Crystal; Symmetry; Case; Theory; Remark; Result; expt.
zircon-type thorium orthogermanate; -; -3% axial strain in the [100] direction; DFT (r2SCAN); -; calculated direct band gap 4.754 eV; -
GaIn₃P₃As; No. 25; lattice fixed to that of In₃GaP₃Sb; DFT (PBEsol); doubtful: the gap is so narrow that the bands may be crossed or inverted; calculated direct band gap 0.094 eV; -
NiFe7N2; P4/mmm; -; hybrid DFT (HSE06); -; calculated band gap 0.00 eV; -
Pb₄HgRh; No. 97; -; PET-OMAD-S (machine-learned potential); -; "elastic stiffness constant C44 11.02 GPa; Poisson's ratio (Voigt–Reuss–Hill average) 0.392; longitudinal sound velocity vl (polycrystalline) 2.614 km s⁻¹; polycrystalline transverse sound velocity 1.103 km s⁻¹; θD^el 127.8 K"; -
rhombohedral graphite (carbon); No. 166; initialized in the C2/m phase; rev-vdW-DF2; -; "calculated density 2.288 g/cm3; average nearest-neighbor distance 1.425 Å; a-axis lattice constant 2.468 Å; cell length c 9.914 Å; shortest distance between carbon and a neighbouring atom 1.425 Å"; "a = 2.461, c = 10.061 Å (graphite β, rhombohedral, hexagonal axes); C (hexagonal, P63/mmc): density = 2.26 g/cm³ (293 K)"
Pb₅GeSi₂; No. 8; lattice fixed to that of Sn₅GeSi₂; DFT (PBE); -; D(E) averaged from about 0.2 eV below to about 0.2 eV above EF 0.161 states/eV per atom; -
β-pyrochlore Os₂CsO₆; -; (001)-plane biaxial strain: -3%; DFT (PBEsol); -; calculated band gap 0.00 eV; unstrained Os2CsO6 (β-pyrochlore, Fd-3m): band gap = 0 eV (a metal, no gap)
Zn₇S₅Se₂; No. 119; -; Stillinger-Weber (force field); -; "elastic stiffness constant C44 31.62 GPa; Poisson's ratio (Voigt–Reuss–Hill average) 0.345; longitudinal sound velocity vl (polycrystalline) 5.193 km s⁻¹; polycrystalline transverse sound velocity 2.523 km s⁻¹; θD^el 307.2 K"; -
ordered Sn₀.₂₅Ge₀.₇₅Se; No. 6; -; HSE06@PBE; -; calculated direct band gap 1.354 eV; -
ordered Hf₀.₂Ti₀.₈N; No. 87; -1.6% axial strain in the [100] direction; GFN1-xTB (tight binding); -; "strain energy per atom 2.149 meV atom⁻¹; uniaxial tensile stress (negative in compression) -4.950 GPa"; -
AgLiB₂C₂; No. 44; -; SCAN; doubtful: it includes the strain energy of another functional's geometry; E_form -0.02 eV/atom; -
Lu₂YLaO₆; No. 6; -; DFT (r2SCAN); -; V/N 13.9 Å^3/atom; -
SnCuAg; No. 107; 8 GPa; DFT (r2SCAN); -; volume change -7.127 %; -
NaMnH3; Pm-3m; -0.75% biaxial strain in the (111) plane; hybrid DFT (HSE06); "not the ground state; doubtful: it includes the strain energy of another functional's geometry"; strain energy per atom 3.667 meV atom⁻¹; -
BiIn₂Al₂As₂Sb; No. 25; -3% uniaxial deformation along [010], cell otherwise fixed; DFT (r2SCAN); -; "strain energy per atom 8.631 meV atom⁻¹; uniaxial tensile stress (negative in compression) -3.156 GPa"; -
Al₂GaAs₃; No. 63; -; DFT (PBE); -; E_form -0.14 eV/atom; -
RuBe₂; No. 194; -; PET-OMat-S (machine-learned potential); -; V/N 9.6 Å^3/atom; -
Ni₆FeMn; No. 123; (001)-plane biaxial strain: -1.2%; PET-OMat-S (machine-learned potential); -; V/N 11.0 Å^3/atom; -
NbTaLi₂O₆; No. 225; 7.5 GPa; DFT (r2SCAN); doubtful; electron band mass 0.42 mₑ; -
PdPtTa₆; No. 123; -; DFT (PBE); -; V/N 17.4 Å^3/atom; -
YCo6Ge6; Cmcm; -; DFT (PBE); -; largest on-site spin moment 0.000 μ_B; -
Sc2InN3; C2/m; -1.6% biaxial strain in the (001) plane; DFT (LDA); doubtful; strain energy per atom 8.634 meV atom⁻¹; -
AlB₅Sb₆; No. 38; -; PBE+D2; -; calculated band gap 0.00 eV; -
Sn₅CdMg₂Se₈; No. 6; (001)-plane biaxial strain: +1.6%; rev-vdW-DF2; -; calculated band gap 0.76 eV; -
wurtzite MgTe; P63mc; -; DFT (PBEsol); -; "elastic stiffness constant C33 56.34 GPa; elastic stiffness constant C44 9.79 GPa; Poisson's ratio (Voigt–Reuss–Hill average) 0.362; longitudinal sound velocity vl (polycrystalline) 3.684 km s⁻¹; polycrystalline transverse sound velocity 1.713 km s⁻¹; θD^el 178.5 K"; -
NiPtTe2; P-3m1; -; PET-OMat-S (machine-learned potential); -; V/N 20.4 Å^3/atom; -
TiCoLi₂O₄; No. 1; P1-type ordering; DFT (PBE); not the ground state; "calculated density 4.235 g/cm3; average nearest-neighbor distance 1.988 Å; a-axis lattice constant 5.103 Å; b lattice parameter 5.891 Å; cell length c 5.912 Å"; -
L10 PtNi; -; -; DFT (r2SCAN); doubtful: it includes the strain energy of another functional's geometry; E_form -0.09 eV/atom; Pt0.5Ni0.5 (alloy, Fm-3m): formation enthalpy = -9.264 kJ/mol, or -0.09601 eV/atom (298 K, solid solution, from solid Pt and Ni)
CoIr₂Ru₃; No. 12; -; PET-OMat-S (machine-learned potential); -; bulk modulus 275 GPa; -
AlTiN₂; No. 123; -; DFT (r2SCAN); -; lowest q = 0 optical phonon frequency ν_opt (minus sign if imaginary) 285.9 cm^-1; -
NiCoSi₄; No. 141; -; DFT (PBE); -; "a-axis lattice constant 5.388 Å; cell length c 10.73 Å; calculated density 4.905 g/cm3; average nearest-neighbor distance 2.322 Å; shortest Si–neighbor distance in the first coordination shell 2.318 Å; longest Si–neighbour distance in the first coordination sphere 2.341 Å"; -
GdAu2Ga2; P4/nmm; -; PBE+U; -; V/N 20.4 Å^3/atom; -